Calculated properties

Nb replacing Hf paired with a N interstitial in monoclinic HfO2 [P21/c, no. 14] (charge -1, spin 1/2, about C1 symmetry, nucleus: Hf with 7 O at 2.03 to 2.86 Å and 1 N at 2.18 Å, 3.53 Å from the atom with the most spin) was studied in PBEsol on HSE06 geometries (remark: hardly checked against measurements for such a metal; this charge is never the stable one; the isotropic part lacks core polarization), where its Hf-177 isotropic HFCC equals 34.5 MHz and its dipolar ¹⁷⁷Hf hyperfine coupling constant T (A∥ = a_iso + 2T) equals 0.83 MHz.